bare, unpassivated (001) surface of the C54 polymorph of TiSi2, C atom (in C4F5; bonded to F and 2 C) of reacted octafluorocyclobutane (split into F (on Ti), C4F5 (on Ti) and 2 × F (on Si and Ti)), coverage 0.64 per nm²; PBEsol ΔSCF on r²SCAN+rVV10 geometries (remark: its lab check passed, but had no case like this; the thin slab distorts; the surface is metastable, as it has a lower form; other products may be lower); C 1s binding energy (referenced to the Fermi level, calibrated to one measured line): 285.97 eV
β-Si3N4(0001) with 6.0 NH2 and 6.0 NH per nm², reaction N-MoF5* + NH3 + NH3 → N-MoF4(NH2)* + NH3·HF (co-reactant's ligand exchange; following N-H* + MoF6 → N-MoF5* + HF; the grafted Mo is bonded to one N of the surface; one surface proton has also moved), 1.50 nm² cell; ωB97M-V//r²SCAN+rVV10 (remark: not checked against measurements); joint adsorption energy of the two molecules in the pre-reaction state, bound if negative: -1.01 eV; reaction energy ΔE, separated reactants → adsorbed products (before desorption): -0.36 eV
low-density a-InGaZnO4 model with ρ = 4.75 g·cm⁻³, Ga atom (bonded to 4 O; 3.68 Å from the defect) at an O vacancy holding one H (charge +1; as H on metal; the missing O was bonded to 3 In; nearest metals In at 2.2 Å, In at 2.2 Å, In at 3.0 Å, Zn at 3.2 Å and In at 3.7 Å); HSE06 on r²SCAN geometries (remark: such values missed their lab check; a learned potential made the glass); ⁷¹Ga C_Q: 20.2 MHz
lone yttrium atom on a free-standing one-layer 1T-SnS2 membrane with one missing S atom in the top face; r²SCAN+rVV10 (remark: not checked against measurements; a trap on the path costs more to leave; from below, a trap on the path costs more to leave); penetration barrier from above, relative to the landing site: 0.71 eV; Ea for penetration of the sheet from below, from the landing site: 1.56 eV
Os (space group #194), freestanding [10-10]-oriented nanowire, 0.95 nm in diameter,, 24 atoms per repeat; RPBE on rescaled r²SCAN geometries (remark: this method missed its lab check on elements' work functions); work function Φ: 4.53 eV
decomposition of surface-bound CH3OH to surface-bound CH3 and OH on silicon-terminated tetragonal MoSi2(112); harmonic transition-state theory on r²SCAN+rVV10//rev-vdW-DF2 (remark: the same calculation in rev-vdW-DF2 missed its lab check on barriers); log10 kf(200 °C) in s⁻¹: 6.1; log10 kf(300 °C) in s⁻¹: 7.6; log10 kf(400 °C) in s⁻¹: 8.6; log₁₀(k_−1/s⁻¹), reverse step, per site with θ = 1 for each reacting adsorbate, T = 300 °C: -14.0; log10 of the reactive uptake coefficient per gas-surface collision at T = 300 °C: -1.9
tetragonal W5Si3; r²SCAN (remark: not checked against measurements); (ħω_p,a)²: 13.9 eV²; cc component of the squared intraband plasma frequency, (ħω_p,cc)²: 12.2 eV²
one Mo atom on free-standing monolayer GaSe with one Se vacancy in the upper face; HSE06+rVV10 on r²SCAN+rVV10 geometries (remark: the same calculation in r2SCAN+rVV10 missed its lab check; the top is a crossing of two electronic states); penetration transition-state energy vs. free atom: -0.95 eV; transition-state energy of through-layer migration, adatom on the pristine layer as reference: -0.26 eV
the reaction SiI3OH* → SiI3* + OH* on Si-terminated Mo3Si(110); r²SCAN+rVV10//rev-vdW-DF2 (remark: the same calculation in rev-vdW-DF2 missed its lab check; DFT didn't follow the whole path); forward barrier Ea,fwd, referenced to the adsorbed reactant: 1.44 eV; ETS − E(gas-phase reactant): -0.84 eV
hydroxylated α-cristobalite SiO2(101) (single silanols, 4.9 OH/nm²), band of the symmetric N-C stretch of CH3 bonded to N (mixed with the rock of CH3 bonded to N; one mode per cell) at the reacting site after the step O-H* + Mo(NtBu)2(NMe2)2 → O-Mo(NtBu)2(NMe2)* + HNMe2, 1.6 nm² cell; r²SCAN+rVV10 (remark: such values missed their lab check in r2SCAN+rVV10; the product may have lower forms); band position (harmonic approximation): 980 cm⁻¹; harmonic frequency of the deuterated isotopologue (D replacing H): 841 cm⁻¹
Ta(CH3)F4 on the Al-terminated (110) surface of Al3Ta; rev-vdW-DF2 (remark: some starts fell apart, so it may be short-lived); Bader charge on the adsorbate (net): -2.12 e; Δφ on adsorption at 1.4 nm² per adsorbate: 0.16 eV; harmonic ν_max of the adsorbate: 3018 cm⁻¹
neutral V atom interacting with a neutral Se atom in vacuum, lowest electronic state found, the interaction energy over the bare nuclei's repulsion; scalar-relativistic r²SCAN (remark: not checked against measurements; r2SCAN's free V atom has a configuration that isn't the lowest in CCSD(T)); screening function φ(1.5 Å): 0.00119; screening function φ(1.6 Å): 0.000547; screening function φ(1.8 Å): -0.000260; screening function φ(2 Å): -0.000649
Al(C2H5)2 + CuI → Al(C2H5)2I + Cu reaction with all species adsorbed on Al-terminated θ-CuAl2(001); RPBE//rev-vdW-DF2; ΔE‡ from the separately adsorbed reactants: 0.74 eV
Cl interstitial in an amorphous In-Ga mixed oxide (In:Ga = 2:1 by moles of metal), mean over sites, Fermi level at the conduction band minimum, against ½Cl2; r²SCAN (remark: a learned potential made the glass; not checked against measurements); formation energy in charge state -1: -0.34 eV
pseudomorphic Al on Ir(100), 1 monolayer; r²SCAN+rVV10; WF: 4.94 eV; nearest-neighbor distance from the first layer to substrate Ir: 2.59 Å; QTAIM (Bader) charge per atom of the first layer: 1.48 e; absolute Hirshfeld spin moment per atom of the top layer: 0.00 Bohr magnetons
the reaction CH3C(O)CC(CH)O* → CH2C(O)CC(CH)O* + H* on Mo(110); rev-vdW-DF2 (remark: this method missed its lab check); forward barrier Ea,fwd, referenced to the adsorbed reactant: 0.87 eV
Ti(CH3CH(CH3)O)3 adsorbed on Si/Ti-terminated Ti5Si3(0001); RPBE//rev-vdW-DF2 (remark: the same calculation in rev-vdW-DF2 missed its lab check; the program warned about an electronic state); formation energy ΔEf with respect to solid titanium and gaseous CH4, H2O and H2: 3.64 eV
W at the Rh/SiO2 coincidence phase boundary, (111) plane of Rh against the O-terminated (0001) plane of α-quartz SiO2, one solute atom per 0.81 nm², matched at 13:4 surface cells, rotated by 13.9°, SiO2 strained by -1.5% and -1.5%; r²SCAN (remark: this method missed its lab check; an idealized interface, with no sites tried inside the SiO2; the host has moments that may be an artifact; the fracture surfaces are metastable; the bare oxygen-rich face may have a lower form); Rice-Wang change in work of separation per solute atom, solute on the Rh fracture surface (negative if embrittling): 1.04 eV; ΔW_sep per unit area, solute staying with the Rh slab on separation: 0.20 J m-2
wurtzite AlN, vacancy-hydrogen pair (Vac_Al–H_i), charge -2, atom: N with 1 H at 1.04 Å and 3 Al at 1.88 to 1.90 Å, 1.0 Å from the defect; r²SCAN ΔSCF (remark: such values missed their lab check); binding-energy shift of the N 1s photoemission peak from its position in the defect-free material: -0.10 eV; initial-state N 1s binding-energy shift with respect to the pristine crystal: -0.48 eV; screening contribution to the N 1s binding-energy shift with respect to the pristine crystal: 0.38 eV
amorphous HfO2 with 6.7 OH per nm², reaction O-H* + Hf(MeCp)2Me(OMe) → O-Hf(MeCp)2(OMe)* + CH4 (Hf(MeCp)2Me(OMe) = methoxo(methyl)bis(methylcyclopentadienyl)hafnium) at a full inhibitor layer of acetic acid (bound by AcOH + OH* → C2H3O2* + H2O; 6.7 per nm²), less one molecule per cell,, 1.19 nm² cell, gas at 10 Pa; transition-state theory on HSE06-D3(BJ)//r²SCAN+rVV10 (remark: not checked against measurements; a lower path may exist; a spectator ligand has slipped on or left its metal; a surface atom is drawn up, over an unknown barrier; an unconfirmed saddle; one patch of a glass that a learned potential made; with estimated vibrations); log10 of the first-order rate constant for reaction of the adsorbed species, in s⁻¹, at 250 °C: -7.5
reaction between surface-bound NH and O that leaves OH and N adsorbed on an IrSi(011) surface terminated by silicon (axis lengths b < a < c); harmonic transition-state theory on optB88-vdW//rev-vdW-DF2 (remark: the same calculation in rev-vdW-DF2 missed its lab check on barriers); log10 of the site-normalized forward rate constant in s⁻¹ at unit coverages, 200 °C: 12.2; log10 of the site-normalized forward rate constant in s⁻¹ at unit coverages, 300 °C: 12.3; log10 of the site-normalized forward rate constant in s⁻¹ at unit coverages, 400 °C: 12.4; log₁₀(k_−1/s⁻¹), reverse step, per site with θ = 1 for each reacting adsorbate, T = 300 °C: 8.1
lone copper atom adsorbed on the (100) plane of its own fcc crystal (Cu), in a larger cell of 175 sites, ideal cut; r²SCAN (remark: this method missed its lab check); migration activation energy: 0.61 eV
single Co atom on unsupported 1H-phase WSe2 monolayer with a W vacancy and three of the Se atoms bonded to it also missing, cut from the upper face; RPBE on r²SCAN+rVV10 geometries (remark: not checked against measurements; assumes that the spin changes freely; leaving the opening costs more); penetration barrier from above, relative to the landing site: 0.04 eV
gaseous P(SiH3)2, name: bis(silyl)phosphorus; ωB97M-V//ωB97X-D3(BJ); weight of P-centered 3p orbitals in the vertical-ionization hole orbital: 86 %; weight of H-centered 1s orbitals in the vertical-ionization hole orbital: 12 %; √⟨r²⟩ of the orbital emptied upon vertical ionization: 1.7 Å